First-principles data

transition-state theory on optB88-vdW//r²SCAN+rVV10 predicts that tetrakis(dimethylamido)hafnium adsorbed on a full inhibitor layer of octylphosphonic acid (bound by OctPO3H2 + OH* → PC8H18O3* + H2O; 4.1 per nm²), less one molecule per cell, on a-SiO₂ (4.1 OH/nm²) (1.45 nm² supercell) (remark: not checked against measurements; one patch of a glass that a learned potential made; the reference layer relaxed to a lower form; the slab has a lower form; with estimated vibrations) has an Arrhenius parameter E_a of molecular desorption at 250 °C of 0.99 eV, a log10 of the rate constant for non-dissociative desorption in s⁻¹ at 150 °C of 7.2, a log10 of the rate constant for non-dissociative desorption in s⁻¹ at 250 °C of 9.5 and a log10 of the rate constant for non-dissociative desorption in s⁻¹ at 350 °C of 11.0.